DFT results

formula & space group & system & method & remark & log10 of the equilibrium concentration of dissolved Ar in atoms per host atom at 100 °C & log10 of the equilibrium concentration of dissolved Ar in atoms per host atom at 400 °C & log10 of the equilibrium concentration of dissolved Ar in atoms per host atom at 800 °C \\
\hline
W & Im-3m & Ar trapped at a vacancy, vacancies in equilibrium, under 1 bar of Ar, if no compound forms & r2SCAN+rVV10 on rescaled r2SCAN geometries & not checked against measurements & -140.3 & -80.5 & -52.8 \\